Computed values

MgNiGe (No. 129) by PBEsol → G 37 GPa, Young's modulus 97 GPa
Li₂Lu₂Y₄N₇ (No. 160) by r²SCAN → G 101 GPa, Young's modulus 247 GPa
Ni2Al2Ge2O9 (P-3c1) by r²SCAN+U → G 126 GPa, Young's modulus 322 GPa
SrLa₂Si₂S₂ (No. 166) by r²SCAN → G 38 GPa, Young's modulus 97 GPa
Zr₅Si₄O₂S₄ (No. 107) by r²SCAN → G 90 GPa, Young's modulus 224 GPa
RuSb2S (P21/c) by r²SCAN → G 58 GPa, Young's modulus 142 GPa
Ta₃Ru₂ (No. 65) by r²SCAN → G 85 GPa, Young's modulus 229 GPa
Nb₂MoGe₂ (No. 127) by r²SCAN → G 105 GPa, Young's modulus 267 GPa
MgVO₃ (No. 63) by r²SCAN+U → G 37 GPa, Young's modulus 100 GPa
Fe2Ru2AlSi3 (Pn-3m) by r²SCAN → G 132 GPa, Young's modulus 339 GPa
NaSnBr3 (R3c) by r²SCAN+rVV10 → G 3 GPa, Young's modulus 9 GPa
TiGeCl6 (R3) by r²SCAN+rVV10 → G 11 GPa, Young's modulus 26 GPa